crystal & space group & system & theory & remark & result \\
\hline
amorphous oxide of Ga and Zn in the atomic ratio 2:1 & - & H atom (neighbours Ga at 1.65 Å (which has 4 O), Ga at 1.79 Å (4 O); nearest O at 2.47 and 2.49 Å) at an O vacancy holding one H (charge 0; as H on metal; the missing O was bonded to 3 Ga; nearest metals Ga at 1.7 Å, Ga at 1.7 Å, Ga at 2.0 Å, Ga at 3.3 Å and Zn at 3.4 Å) & HSE06 on r2SCAN geometries & a learned potential made the glass; this form is never the stable one in HSE06 & site-projected s spin magnetisation (PAW sphere) 0.031 electrons \\
β-Si₃N₄(0001) (surface groups per nm²: 6.0 Si-H, 6.0 NH) & - & reaction Si-H* + BuSH → Si-SBu* + H2 (BuSH = butanethiol), 1.50 nm² cell & r2SCAN+rVV10 & - & partial charge of the reacting Si atom at the transition state from Bader analysis 3.12 e; partial charge of the reacting S atom at the transition state from Bader analysis -0.49 e \\
gas-phase dissociative ionization e⁻ + AcOnBu → CH3C(O)OCH2⁺ + nPr + 2 e⁻ & - & parent molecule: butyl acetate & PBE0-D3(BJ)//ωB97X-D3(BJ) & - & thermochemical onset at 0 K 10.97 eV \\
thermal ALD of Rh on Rh(111) from RhCl3, then O2, then NH3 & - & doses: 10 Pa for 2 s then 100 Pa for 10 s then 100 Pa for 10 s, with 5 s purges & a mean-field microkinetic model on rev-vdW-DF2 (worse than guessing on published processes) & this model missed its lab check; no growth of Rh, with solid RhO2 favoured; that may be false, as this functional puts deposition too far uphill; growth may be false, as a reactant would probably just condense & net Rh deposition per ALD cycle at 100 °C 0.00 atoms/nm²; net Rh deposition per ALD cycle at 200 °C 0.00 atoms/nm² \\
amorphous SiO₂ on (010) β-Ga₂O₃ & - & model's 32 Ga atoms bonded to four O in the β-Ga2O3 in a stack & PBEsol on HSE06 geometries & atoms' shifts narrowly missed their lab check; one small model of the interface & mean initial-state Ga 2p binding-energy shift (relative to the mean line inside the β-Ga2O3) 0.13 eV; lowest initial-state Ga 2p binding-energy shift (relative to the mean line inside the β-Ga2O3) -0.63 eV; highest initial-state Ga 2p binding-energy shift (relative to the mean line inside the β-Ga2O3) 0.73 eV \\
α-cristobalite SiO₂(101) with 4.9 NH₂ per nm² and adsorbed H₂S & - & coverage 0.61 per nm², intact & CCSD(T)-corrected RPA+rSE//r2SCAN+rVV10 & not checked against measurements; the surface is metastable, as it has a lower form & binding energy to the surface (negative if bound) -0.40 eV \\
amorphous multicomponent oxide with In, Ga and Zn cations in a mole ratio of 1:4:1 & - & O atom (bonded to 1 In and 2 Ga at 1.82 to 2.06 Å), defect-free, quenched sample 2 & HSE06 on r2SCAN geometries & such values missed their lab check; a learned potential made the glass; the sign means little, as η is near 1 & C_Q(¹⁷O) 4.90 MHz \\
a vacancy of Mo in free-standing monolayer MoSSe (Janus 2H) & - & - & HSE & the spin is unsure; such sites, shapes and spins missed their lab check & M_tot (spin only, q = -2) 2 μB \\
tetragonal copper dialuminide & No. 140 & point defect Ir(Al) & r²SCAN & not checked against measurements & defect formation energy relative to the lowest-energy Ir site at the Cu-rich limit where a native defect becomes spontaneous 0.72 eV; defect formation energy relative to the lowest-energy Ir site at the Al-rich limit where a native defect becomes spontaneous 2.06 eV; E_f − E_f,min for Ir sites at mid-range chemical potentials 1.39 eV \\
hexagonal silicon carbide & No. 186 & interstitial H at the Si core of the Frank partial of vacancy type, 4H polytype, Burgers vector 1/4[0001], line along ⟨11-20⟩, fault plane (0001), lowest core structure found, one defect per 12.3 Å of line & r²SCAN & this method missed its lab check in Si & binding energy to the dislocation in charge state +1 (positive = attractive) 1.85 eV; binding energy to the dislocation in charge state 0 (positive = attractive) 2.50 eV; binding energy to the dislocation in charge state -1 (positive = attractive) 1.86 eV \\
cubic copper & No. 225 & solute Ru on the (111) surface, unreconstructed, with the B step (close-packed, with a triangular microfacet), on the vicinal (332) surface with terraces 11.7 Å wide, one Ru per 7.6 Å of step, with Ru in place of a top-layer Cu atom in the terrace's middle & r2SCAN+rVV10 on rescaled PBEsol geometries & relaxed with another moment than this method's & local magnetic moment on Ru 0.7 μB \\
orthorhombic palladium monosilicide & No. 62 & Pd on Si's site paired with one Si vacancy & GGA-PBEsol & the same calculation in r2SCAN missed its lab check on diffusion in compounds & migration energy along the b axis 0.66 eV; E_f + E_m for diffusion along [010], stoichiometric crystal at 300 °C 3.40 eV; b-direction migration barrier E_m (reference: lowest metastable intermediate on the path) 0.43 eV \\
W(110) (clean surface) & - & reaction [C3H7O]* + HfCp(NMe2)3 → NMe2* + [C3H7O]Hf(C5H5)(NMe2)2 (HfCp(NMe2)3 = (cyclopentadienyl)tris(dimethylamido)hafnium) at a full inhibitor layer of isopropanol (bound by iPrOH → C3H7O* + ½ H2; 4.0 per nm²), less one molecule per cell,, 1.48 nm² cell & rev-vdW-DF2//r2SCAN+rVV10 & not checked against measurements; the top may be a constrained point on the way into the layer & transition-state energy referenced to the reactants at infinite separation 0.49 eV \\
the reaction CH3CH* → CH3* + CH* on Ru(0001) & - & - & RPBE//rev-vdW-DF2 & - & reaction barrier measured from the adsorbed reactant 1.02 eV \\
ZrO₂ + 6.25 at.% Ti (cation basis), orthorhombic Pbca, antipolar & - & clamped to the polar phase's (001) plane at -1% biaxial strain, in its own lowest orientation, one quasi-random Zr30Ti2O64 cell & DFT-LDA & not checked against measurements & calculated E_g (counting any defect levels) 3.05 eV \\
cubic indium(III) phosphide & No. 216 & Al on In's site at the antiphase boundary on (110), after sliding sideways from the ideal structure, charge 0 & PBEsol on r2SCAN geometries & not checked against measurements; the reference site may not be converged & segregation energy at the site closest to the fault plane (negative = bound) 0.257 eV; ΔE_seg (most favorable site near the fault, negative = segregation favored) 0.072 eV \\
gaseous GePhCl3⁻ & - & doublet, anion of: trichloro(phenyl)germane & ωB97X-D3(BJ) & - & ZPVE 2.570 eV \\
bcc Fe & Im-3m & Ti on Fe's site & GGA-PBEsol & the same calculation in RPBE missed its lab check & isotropic elastic dipole (positive for lattice expansion) 5.3 eV \\
amorphous multicomponent oxide with In, Ga and Zn cations in a mole ratio of 2:2:1 & - & O atom (bonded to 1 In, 2 Ga and 1 Zn; 3.07 Å from the defect) at interstitial H (charge -1; as H on metal; nearest metals Zn at 1.6 Å, In at 2.3 Å, In at 2.6 Å, Ga at 3.4 Å and In at 3.6 Å) & HSE06 on r2SCAN geometries & such values missed their lab check; a learned potential made the glass; usually not the lowest form at this charge & C_Q(¹⁷O) 3.27 MHz \\
rhodium cluster (n = 2) on a bare TiC(100) substrate & - & unreacted with the surface & RPBE & the same calculation in r2SCAN+rVV10 missed its lab check & energy of the heaped or upright form less the flat-lying form 2.81 eV \\
rutile titania & No. 136 & point defect Cuᵢ & r2SCAN with HSE06 band edges + a polaron self-interaction correction & a lower state may be missing; less sure for a partly filled d or f shell; the host's gap is unsure & (+/0) donor level above the valence band 3.27 eV; (+/0) donor level below the conduction band 0.11 eV \\
gas-phase ligand exchange Ir(acac)(CO)2 + SiH3N(CH3)2 → Ir(N(CH3)2)(CO)2 + SiH3OC(CH3)(CHC(CH3)(O)) & - & acac: acetylacetonate & ωB97M-V//ωB97X-D3(BJ) & not checked against measurements & ΔH_rxn at 298 K 133.0 kJ mol⁻¹; Gibbs free energy of reaction at 100 °C and 1 bar 128.6 kJ mol⁻¹; Gibbs free energy of reaction at 200 °C and 1 bar 127.6 kJ mol⁻¹; Gibbs free energy of reaction at 300 °C and 1 bar 126.6 kJ mol⁻¹; Gibbs free energy of reaction at 400 °C and 1 bar 125.7 kJ mol⁻¹ \\
cubic scandia & - & point defect Crᵢ & HSE & a lower state may be missing; this method missed its lab check on levels & ZPL position for hole capture by a center of charge +2 3.33 eV; lattice relaxation energy for hole capture by the +2 charge state 1.06 eV; ⟨ħω⟩ (h⁺ capture, initial q = +2) 70 meV; S (Huang–Rhys, lower bound) for h⁺ capture at q = +2 15.1; classical barrier ΔE_b for non-radiative hole capture in the +2 charge state 1.23 eV; peak emission energy E_em for hole capture at charge +2 (if radiative) 2.27 eV \\
HfCp(NMe2)3 adsorbed on hydroxylated rutile SnO2(110), with 4.7 terminal OH and 4.7 bridging OH per nm² & - & coverage 0.78 per nm², intact & r2SCAN+rVV10 & the gap nearly closes, so it's sensitive to the cell and method; at best metastable, as a reacted form is lower in r2SCAN+rVV10 & sum of the net atomic Bader charges over the adsorbate 0.10 e; adsorption-induced change in vacuum level, ΔE_vac -0.54 eV \\
BMe3 adsorbed on amorphous HfO2 with 6.7 OH per nm² & - & coverage 0.84 per nm², intact & HSE06-D3//r2SCAN+rVV10 & not checked against measurements; one small patch, and a learned potential made the glass & binding energy to the surface (negative if bound) -0.90 eV \\
HfF4(100) & - & reaction Hf(NMe2)3* + F* → Hf vacancy + HfF(NMe2)3(g) at a top Hf atom (originally bonded to 6 F), 1.52 nm² cell & RPBE//r2SCAN+rVV10 & not checked against measurements; a state may be metastable & E_des(etch product) -1.21 eV \\
Br-precovered Mo(110) (3.6 × 10¹⁴ Br cm⁻²): H₂* → 2 H* & - & 1.12 nm² cell & r2SCAN+rVV10//rev-vdW-DF2 & not checked against measurements & energy of reaction with all species adsorbed separately -1.14 eV \\
ZrO₂ (polar orthorhombic, No. 29) doped with Sc and Nb on 12.5% and 12.5% of the cation sites respectively & - & stress-free, one quasi-random Zr24Sc4Nb4O64 cell, single domain, axis 1 the long one and 3 along the polarization as counted from fluorite & r2SCAN+rVV10 & - & clamped-ion contribution to the piezoelectric constant e33 0.67 C/m²; internal-strain part of the piezoelectric stress constant e33 -2.38 C/m²; clamped-ion elastic constant C33 424 GPa \\
unmodified Cu₂O (111) surface & - & ordered monolayer of the alcohol C12H26O (R-OH → RO* + H*, R = dodecyl, H* on a surface anion), 4.84 molecules per nm², 3 per cell & BEEF-vdW on rev-vdW-DF2 geometries & not checked against measurements; a non-stoichiometric surface may be more stable; not every molecule is bonded to the surface; protons moved, so the layer isn't quite the equation's product; includes a rearrangement of the surface & reaction energy per molecule relative to the uncoated surface and gas-phase molecules (negative = favorable) -1.52 eV \\
formation of the OF⁺/F⁻ ion pair in electron collisions with free OF₂ molecules & - & - & PBE0-D3(BJ)//ωB97X-D3(BJ) & not checked against measurements & thermochemical onset at 0 K 10.94 eV \\
ZnO (hexagonal, P63mc) with 6.25% Lu occupancy on the Zn site (2.6×10²¹ cm⁻³) & - & periodic array of neutral dopants, at the undoped r2SCAN lattice & r²SCAN & not checked against measurements & direction-averaged linear strain of the lattice at zero stress 0.973 %; lattice strain parallel to c on releasing the cell constraint 0.529 %; in-plane lattice strain (⊥ c) on relaxing the cell 1.194 %; solute lattice expansion coefficient (linear strain per solute number density) 3.68 Å3; calculated band gap change due to dopant-induced lattice strain alone -0.035 eV \\
rock-salt MgO & - & (111) film at -1% biaxial strain, space group R-3m, pseudocubic axes a ≤ b ≤ c & GGA-PBEsol & the same calculation in PBEsol on the r2SCAN+rVV10 structure missed its lab check & ion-clamped dielectric constant in the a direction 3.15; ε_∞ (E ∥ b) 3.15; electronic (ion-clamped) permittivity along c 3.15 \\